Simulation summary

1. m-O2Zr, Mn-for-Zr substitution (Mn_Zr), most favourable atomic arrangement for each defect charge: HSE (remark: the supercell may bias an open shell's anisotropy; not checked against measurements) (-1/-2) charge transition level above the VBM at -1.5% hydrostatic volume change 2.882 eV, (-1/-2) charge transition level above the VBM at +1.5% hydrostatic volume change 2.727 eV, (-1/-2) charge transition level above the VBM at -2% biaxial strain in the (001) plane 3.147 eV, (-1/-2) charge transition level above the VBM at +2% biaxial strain in the (001) plane 2.573 eV, defect level E(-1/-2) − E_v, uniaxially stressed along [100] to -1% strain 2.854 eV, defect level E(-1/-2) − E_v, uniaxially stressed along [100] to +1% strain 2.743 eV
2. pyrrole adsorbed on bare NiSi(010), in the setting Pnma, whose b is the shortest axis, coverage 0.89 per nm², intact: vdW-DF2 (remark: not checked against measurements; the thin slab distorts; the surface is metastable, as it has a lower form) adsorption energy (negative if bound) -0.56 eV
3. the reaction AlCl* + H* → Al* + HCl* on Al-terminated RuAl(100): r²SCAN+rVV10//rev-vdW-DF2 (remark: this method puts whole depositions too far uphill) ΔE_r (each adsorbed species calculated separately) 1.65 eV
4. Ta-site Na in amorphous Ta50N32O18, avg. over sites: r²SCAN (remark: not checked against measurements; a learned potential made the glass) energy of substitution with Na and Ta chemical potentials taken from the bulk elements 1.05 eV
5. O⁻ formation from gaseous SO2I2 by electron-induced ion-pair dissociation, leaving a rearranged SOI2⁺ fragment: PBE0-D3(BJ)//ωB97X-D3(BJ) (remark: not checked against measurements) 0 K thermochemical threshold energy 11.78 eV
6. clean copper (111) surface, reaction HfCpCl3 → Hf(C5H5)Cl2* + Cl* (HfCpCl3 = trichloro(cyclopentadienyl)hafnium) at a full inhibitor layer of acetylacetone (enol) (bound by Hacac → C5H7O2* + ½ H2; 2.7 per nm²), A = 1.48 nm² per cell: optB88-vdW//r²SCAN+rVV10 (remark: not checked against measurements; the inhibitors move aside, over an unknown barrier) reaction energy to the adsorbed products, relative to the separated reactants -0.10 eV
7. H loss from cyclo[CCHCH(O)CH2CH2CH]* to the surface, giving cyclo[CCCH2CH2CH(O)CH]* + H*, on W(110): harmonic transition-state theory on RPBE//rev-vdW-DF2 log10(k_1/s⁻¹), forward step, T = 200 °C 10.6, log10(k_1/s⁻¹), forward step, T = 300 °C 11.1, log10(k_1/s⁻¹), forward step, T = 400 °C 11.5, log10 of the backward rate constant in site⁻¹ s⁻¹ at 300 °C and unit coverages 2.4
8. amorphous-phase InGaZnO4, Ga atom (bonded to 4 O at 1.84 to 1.87 Å) (the 2nd highest in coupling of 3 such), no defects, quench #8: HSE06 on r²SCAN geometries (remark: such values missed their lab check; a learned potential made the glass) ⁷¹Ga QCC (C_Q) 10.3 MHz
9. wurtzite BeO doped with 8.33% Zn on the cation sites, unstressed, disorder represented by a single Be44Zn4O48 quasirandom cell: GGA-PBEsol (remark: not checked against measurements) longitudinal acoustic velocity along c (open circuit) 11.25 km/s
10. amorphous-phase Ga2O3, O atom (neighbours Ga at 1.89 Å (which has 5 O), Ga at 2.05 Å (5 O), Ga at 2.07 Å (4 O), Ga at 2.16 Å (5 O); 3.45 Å from the defect) at an O vacancy (charge +2; the missing O was bonded to 3 Ga; nearest metals Ga at 2.4 Å, Ga at 2.5 Å, Ga at 2.6 Å, Ga at 3.5 Å and Ga at 3.5 Å), 1 eV smearing, energy calibration from the experimental ZnO peak position: r²SCAN with a full core hole (remark: not checked against measurements; a learned potential made the glass; includes a lasting rearrangement of the glass) O K-edge absorption cross section at the 1st of 3 peaks 1.24 Mb, X-ray absorption cross-section σ at the 2nd of 3 O K-edge peaks 0.66 Mb, photoabsorption cross-section σ at the 3rd of 3 O K-edge peaks 1.02 Mb
11. amorphous MoO3 surface bearing 4.1 OH groups per square nanometer, a model of the native oxide on Mo metal, reaction OH* + AcOH → OAc* + H2O (AcOH = acetic acid), cell footprint 1.46 nm², gas pressure set to 10 Pa: transition-state theory on r²SCAN+rVV10 (remark: not checked against measurements; one patch of a glass that a learned potential made) Arrhenius desorption energy E_des of the gaseous product, T = 250 °C 0.52 eV, log10(A_des / s⁻¹) for the gaseous product at 250 °C 16.6, log10 of the rate coefficient for desorption of the gaseous product in s⁻¹ at 250 °C 11.6
12. uncovered TiN(100) compared with amorphous SiO2 having an OH density of 4.1 nm⁻², initial uptake of tricarbonyl(trimethylenemethane)ruthenium after the inhibitor CF3COOH (100 Pa; a full layer wherever it stays), 10 Pa precursor partial pressure: transition-state theory on r²SCAN+rVV10 (no better than guessing on published processes) (remark: this method missed its lab check on sticking probabilities; first steps on ideal surfaces, not a film's selectivity; one patch of a glass that a learned potential made; the reference surface relaxed to a lower form; the slab has a lower form; this approach missed its lab check on selectivity; uptake on TiN(100) may be too low) log10 of the uptake rate on TiN(100) over that on SiO2 at 150 °C -63.1
13. BPd2 in No. 58, single-crystalline, (110) top surface, in-plane current with I ⟂ [001], specularity parameter p = 0 at all surfaces: r²SCAN + a Boltzmann size-effect model (remark: not checked against measurements; its bulk resistivity comes from a calculation that missed its lab check) square-wire resistivity at 295 K and 5 nm linewidth 22.6 micro-ohm cm, square-wire resistivity at 295 K and 10 nm linewidth 15.7 micro-ohm cm, square-wire resistivity at 295 K and 20 nm linewidth 12.1 micro-ohm cm
14. ZnTe in F-43m, extrinsic stacking fault on (111), repeated every 57 Å: r²SCAN (remark: not checked against measurements; a shift away from the gap comes only from the repetition) computed band-gap shrinkage 0.000 eV, ΔE_v relative to the perfect crystal 0.008 eV, conduction band offset relative to the perfect crystal (positive upward) 0.008 eV
15. GaN in No. 186, hexagonal wurtzite, tensile loading parallel to [10-11], cell otherwise free to deform: r²SCAN (remark: on a k-mesh that may miss the band edges) computed band gap at 0% tensile strain 2.31 eV, computed band gap at 1% tensile strain 2.25 eV, computed band gap at 2.5% tensile strain 2.16 eV, computed band gap at 5% tensile strain 1.97 eV, computed band gap at 7.5% tensile strain 1.76 eV, computed band gap at 10% tensile strain 1.53 eV
16. gaseous SiClBr2⁺, singlet, cation of: dibromochlorosilyl radical: ωB97X-D3(BJ) Si partial atomic charge (Hirshfeld) 0.53 e, Cl partial atomic charge (Hirshfeld) 0.11 e, Hirshfeld atomic charge of each Br 0.18 e
17. wurtzite AlN in No. 186, N self-interstitial (N_i), charge -2, spin 1/2, about Cs symmetry, nucleus: Al with 4 N at 1.77 to 1.90 Å, 3.1 Å from the atom with the most spin: HSE (remark: this charge is never the stable one) ∫(ρ↑ − ρ↓) dV over the atom's Voronoi cell 0.007 electrons, s-orbital spin population in the atom's PAW sphere -0.001 electrons, d-orbital spin population in the atom's PAW sphere 0.004 electrons
18. borophosphosilicate glass with a 3:2:14 molar ratio of boron to phosphorus to silicon (model composition Si28B6P4O75), one H2 molecule, saddle-point configuration, bottleneck ring of one model cell (5 Si, 1 B, 1 P, 7 O), center-to-nearest-atom distance 2.27 Å in the undisturbed glass, minimum contact distance 2.39 Å (H···O): r²SCAN+rVV10 (remark: the glass is a bond-switching model; one of the path's saddles is unconfirmed, so the barrier may be too low) QTAIM charge of the molecule 0.01 e, molecular bond length d 0.742 Å, largest single-atom displacement of the glass network 0.28 Å, strain energy E_strain of the host glass 0.09 eV
19. IrSb in No. 194, relaxed using the r2SCAN functional: r²SCAN with spin–orbit coupling (remark: the lattice has imaginary phonons at 295 K in one or more functionals) Fermi velocity averaged over the Fermi surface 8.31 ×10⁵ m/s
20. gas-phase formation of WH(O)2Cl and SiH3SiH2Cl from WO2Cl2 and Si2H6 via ligand exchange: ωB97X-D3(BJ) ΔS of reaction at 1 bar and 298 K 24.7 J/(mol K), vibrational zero-point term in Δ_rH 0.9 kJ/mol
21. hydrogenated amorphous silicon carbide (SiC:H) with 42% H (modelled as Si40C44H60), one Ne atom, at one cell's lowest site, centred 2.41 Å from the nearest atom of the undisturbed glass, closest contact Ne to H 2.45 Å: r²SCAN+rVV10 (remark: not checked against measurements; the glass is a bond-switching model) energy of solution from the gas phase (negative if energetically favourable) -0.13 eV, vibrational zero-point contribution to the solution energy E_sol 0.01 eV
22. ethylenediamine-promoted aqueous Si-Si hydrolysis in Si(SiH3)2(OH)-SiH3 (Si cluster model), 3 extra explicit H2O, [etchant] = 1 M, associative pathway: ωB97M-V/C-PCM//B3LYP-D4 (remark: this method missed its lab check) relative Gibbs energy of the pre-reactive complex (25 °C, separated reactants as zero) 4.9 kJ/mol, ΔG‡(TS1) vs. separated reactants (Si–O formation + H transfer, 25 °C) 42.0 kJ/mol, relative free energy ΔG of the adduct IM1 at 25 °C (separated reactants taken as zero) 27.7 kJ/mol, free energy of the second transition state (Si–Si bond breaking with hydrogen transfer) with respect to the isolated reactants at 25 °C 49.0 kJ/mol, Gibbs free energy of the second intermediate (bond cleaved, new group on the central atom) relative to the separated reactants at 25 °C 23.8 kJ/mol, Gibbs free energy change at 25 °C from the isolated reactants to the third transition state (transfer of hydrogen) 38.0 kJ/mol
23. clean 2×1-reconstructed Si(001) surface, band of the antisymmetric Si-Cl stretch of Cl bonded to Si (one mode per cell) at the reacting site after the step SiCl2(g) → SiCl2* (at the two atoms of one dimer (bare Si and bare Si)), in-plane cell area of 2.4 nm²: GGA-PBEsol (remark: not checked against measurements; the product may have lower forms) integrated IR absorption intensity per cell, polarised along the surface normal 0.0 km/mol
24. gas-phase bond cleavage in IrCl(PF3)2⁻ yielding Ir(PF3)2 + Cl⁻: ωB97M-V//ωB97X-D3(BJ) (remark: not checked against measurements) dissociation energy at 0 K 3.25 eV
25. free pair of neutral krypton and tungsten atoms, lowest electronic state found, unrestricted calculation: scalar-relativistic LDA (remark: unlike r2SCAN's) net unpaired electron count at an internuclear distance of 2.2 Å 4
26. Br_S defect in a free-standing 2H-WS2 monolayer: HSE (remark: such values missed their lab check) (0/+) CTL above the VBM 1.48 eV, (0/+) CTL below the CBM 0.88 eV, charge-state transition energy E(+1/0) on the absolute vacuum scale -4.63 eV, (−/0) CTL above the VBM 2.41 eV, (−/0) CTL below the CBM -0.05 eV, charge-state transition energy E(0/-1) on the absolute vacuum scale -3.71 eV
27. amorphous In-Ga-Zn oxide (In:Ga:Zn = 3:2:1), O atom (bonded to 3 In and 1 Zn at 2.07 to 2.25 Å), defect-free, quenched sample 2: r²SCAN (remark: such values missed their lab check; a learned potential made the glass) ¹⁷O quadrupolar coupling constant C_Q -2.48 MHz, EFG asymmetry parameter η 0.64
28. 1,3-dimethylimidazol-2-ylidene adsorbed on hydroxylated monoclinic HfO2(-111), with 2.3 terminal OH and 2.3 bridging OH per nm², molecular adsorbate, areal density 0.76 nm⁻²: r²SCAN+rVV10 distortion energy of the surface on adsorption 0.42 eV, adsorbate deformation energy 0.15 eV, interaction energy of the deformed adsorbate and surface -2.41 eV, non-local van der Waals contribution to the adsorption energy -0.47 eV
29. Lu2NiSn6 in No. 65, relaxed using the r2SCAN functional, a the shortest axis and b the longest: LAK + Boltzmann transport with a constant relaxation time (remark: the same calculation in r2SCAN missed its lab check on Hall coefficients for a constant mean free path; a component's sign depends on the scattering that is assumed; so anisotropic that a polycrystal's value can lie far from the mean) ordinary R_H at 295 K (H ∥ a, low-field limit, negative if electron-like) 2.03 ×10⁻¹⁰ m³/C, ordinary low-field Hall coefficient R_H for B ∥ b at 295 K (negative for electrons) -0.144 ×10⁻¹⁰ m³/C, ordinary Hall coefficient R_0 in the low-field limit (T = 295 K, H ∥ c, negative for electrons) -0.098 ×10⁻¹⁰ m³/C, direction-averaged ordinary low-field Hall coefficient R_H at 295 K (negative for electrons) 0.596 ×10⁻¹⁰ m³/C
30. gaseous GeCl(NH2)2, name: diamidochlorogermanium: PBE0-D3(BJ)//ωB97X-D3(BJ) (remark: not checked against measurements) ionisation energy (vertical) 8.32 eV, adiabatic ionization energy 6.87 eV, E(neutral) − E(anion) with both at the neutral equilibrium geometry 1.39 eV, adiabatic electron affinity (EA_a) 2.31 eV, anion VDE 3.33 eV
31. gas-phase dissociation AlMe(iPr)⁻ → Al(iPr) + CH3⁻: ωB97M-V//ωB97X-D3(BJ) (remark: not checked against measurements) dissociation energy at 0 K 2.77 eV
32. the gas-phase reaction Cd(NEtMe)2 → Cd(NHMe)(NEtMe) + C2H4: transition-state theory on PBE0-D3(BJ) (remark: not checked against measurements; a lower saddle may have been missed) log10 of the first-order rate coefficient at the high-pressure limit, in s⁻¹, at 200 °C -13.4, log10 of the first-order rate coefficient at the high-pressure limit, in s⁻¹, at 300 °C -8.7, log10 of the first-order rate coefficient at the high-pressure limit, in s⁻¹, at 400 °C -5.4